{"formula": "K2PdH6", "sg": "Fm-3m, #225", "xc": "PET-MAD-S 1.6 (machine-learned potential)", "compression modulus [GPa]": 18}
{"formula": "Sc2TiZn6", "sg": "P6/mmm, #191", "xc": "PET-OMat-S (machine-learned potential)", "compression modulus [GPa]": 82}
{"formula": "RhCuZn6", "sg": "Pmm2, #25", "case": "neutral Rh-site vacancy, cell size N_atoms = 32", "xc": "HSE06", "average DOS within approximately ±0.4 eV of the Fermi level [states/eV per atom]": 0.246}
{"formula": "Fe3As", "sg": "Pm-3m, #221", "case": "(111)-oriented surface, 4.1 Å thick film", "xc": "rVV10+SOC", "remark": "doubtful: it includes the strain energy of another functional's geometry", "surface energy per unit area [J m⁻²]": 1.18}
{"formula": "PdAgSn4", "sg": "P4/mmm, #123", "case": "(101)-oriented surface, 15.1 Å thick film", "xc": "GGA-PBEsol", "surface energy per unit area [J m⁻²]": 0.60}
{"formula": "SrPt2As2", "sg": "P21/c, #14", "xc": "r²SCAN", "average DOS within approximately ±0.4 eV of the Fermi level [states/eV per atom]": 0.443}
{"formula": "SrTiIr", "sg": "P4/nmm, #129", "case": "(100)-oriented surface, 8.6 Å thick film", "xc": "LDA", "average DOS within approximately ±0.2 eV of the Fermi level [states/eV per atom]": 1.106}
{"formula": "Nb2VMo", "sg": "Fm-3m, #225", "xc": "r²SCAN", "cell length a [Å]": 6.375}
{"formula": "Ta2W9Mo", "sg": "P-3m1, #164", "case": "(10-10)-oriented surface, 7.8 Å thick film", "xc": "GGA-PBEsol", "E_vac − EF [eV]": 4.35}
{"formula": "KScS2", "sg": "R-3m, #166", "xc": "GAM", "calculated largest eigenvalue gap in the neighborhood of the Fermi level [eV]": 1.970, "calculated HOMO-LUMO energy gap ΔEHL [eV]": 1.970}
{"formula": "HfTiSi", "sg": "Pnma, #62", "case": "(010)-oriented surface, 3.6 Å thick film", "xc": "HSE06", "E_vac − EF [eV]": 3.45}
{"formula": "ZrAu2", "case": "(100)-cut slab, slab thickness of about 7 Å", "xc": "HSE12s", "E_vac − EF [eV]": 4.04}
{"formula": "NaHgPS4", "sg": "I-4, #82", "case": "(100)-oriented surface, 9.5 Å thick film", "xc": "HISS", "remark": "doubtful: the cells may differ in a second way, such as a distortion that only some of them made, so their differences needn't come from the stated change", "EA [eV]": 2.80}
{"formula": "BaAu2InBi", "sg": "I-4m2, #119", "case": "(100)-oriented surface, 7.0 Å thick film", "xc": "GGA-PBEsol", "E_vac − EF [eV]": 3.74}
{"formula": "BaThP2O8", "sg": "C2/c, #15", "case": "neutral O-site vacancy (site 2 of 4), 48-atom host supercell, chemical potentials taken from the elemental phases", "xc": "GGA-PBEsol", "E_f [eV]": 4.79}
{"formula": "InGaAl2O6", "sg": "R3m, #160", "case": "Ge dopant on a Ga site, sublattice concentration 1/4", "xc": "r²SCAN", "cell length a [Å]": 3.169, "lattice constant c [Å]": 35.78, "average of the 5 shortest interatomic distances from the doping site [Å]": 1.853, "per-atom volume change ΔV/V0 [%]": 0.747}
{"formula": "Ti2RhPtGa2", "sg": "P-6m2, #187", "case": "neutral antisite Ga on the Ti sublattice, cell size N_atoms = 36", "xc": "r²SCAN", "mean outward relaxation of the nearest neighbours around the defect [Å]": 0.005, "largest displacement magnitude among host-lattice atoms [Å]": 0.107}
{"formula": "InGaAs2", "sg": "I-42d, #122", "case": "(110)-oriented surface, 10.4 Å thick film", "xc": "GGA-PBEsol", "surface energy per unit area [J m⁻²]": 0.62}
{"formula": "ScOsGe", "sg": "P-62m, #189", "case": "Si dopant on a Ge site (next to 6 Os and 3 Sc), sublattice concentration 1/9", "xc": "r²SCAN", "average DOS within approximately ±0.4 eV of the Fermi level [states/eV per atom]": 0.242}
{"formula": "Mg3PtAl3Ge2", "sg": "P-62m", "case": "(10-10) surface, 17.5 Å film", "xc": "GGA-PBEsol", "surface energy per unit area [J m⁻²]": 1.00}
{"formula": "LaSc3O6", "sg": "R3, #146", "xc": "GGA-PBEsol", "GH [GPa]": 71.22, "Young's modulus E in the Hill approximation [GPa]": 185.9, "largest normal-mode wavenumber at the simulation cell's Brillouin-zone center [1/cm]": 658.9, "ΔE_mix vs. R-3c La2O3 and R-3c Sc2O3 [meV atom⁻¹]": -2.466, "Poisson's ratio (Voigt–Reuss–Hill average)": 0.305, "polycrystalline longitudinal elastic wave velocity vl [km/s]": 7.189}
{"formula": "V4W", "sg": "R-3m, #166", "case": "(11-20)-oriented surface, 8.5 Å thick film", "xc": "r²SCAN+SOC", "average DOS within approximately ±0.2 eV of the Fermi level [states/eV per atom]": 1.248}
{"formula": "Be2SnSiSb2As2", "sg": "P1, #1", "xc": "HSE06", "harmonic mean of the directional hole effective masses [m_e]": 0.181, "ΔE_mix vs. I-4 Be2SnSiAs4 and I-4 Be2SnSiSb4 [meV atom⁻¹]": 18.94}
{"formula": "Pt2Ge", "sg": "I4/mmm, #139", "case": "neutral Pt-site vacancy, cell size N_atoms = 24", "xc": "r²SCAN", "mean outward relaxation of the nearest neighbours around the defect [Å]": -0.038, "largest displacement magnitude among host-lattice atoms [Å]": 0.091}
{"formula": "In2SnSe", "sg": "I-42d, #122", "case": "(110)-oriented surface, 6.7 Å thick film", "xc": "HSE06", "valence band maximum below the vacuum level [eV]": 4.66}
{"formula": "TiCo2Al", "sg": "P4/mmm, #123", "case": "Zr dopant on a Ti site, sublattice concentration 1/8", "xc": "optPBE-vdW", "ΔE_sub [eV]": 0.57}
{"formula": "MnRh2Sb", "sg": "I4/mmm", "case": "(100) surface, 4.1 Å film", "xc": "GGA-PBEsol", "E_vac − EF [eV]": 4.41}
{"formula": "RbScO2", "case": "(110)-cut slab, around 10 Å in thickness, indices relative to the ordered structure's axes, outermost Rb exchanged for Cs", "xc": "LDA", "valence band maximum below the vacuum level [eV]": 4.19}
{"formula": "2H-VSe2", "case": "two-dimensional structure, 1 layer thick", "xc": "rev-vdW-DF2+SOC", "valence band maximum below the vacuum level [eV]": 5.75}
{"formula": "Hf5Zr2C7", "sg": "I4/mmm, #139", "case": "N dopant on a C site (next to 2 Hf and 4 Zr), 7.14% N doping", "xc": "GGA-PBEsol", "average DOS within approximately ±0.4 eV of the Fermi level [states/eV per atom]": 0.147}
{"formula": "GdPdSb", "case": "(10-10) film, about 8 Å thick, with Pt for the outermost Pd", "xc": "r²SCAN", "net spin moment [Bohr magnetons per atom]": 2.42}
{"formula": "RhAl3", "sg": "P63/mmc", "case": "(0001) surface, 3.9 Å film", "xc": "rev-vdW-DF2", "E_vac − EF [eV]": 3.40}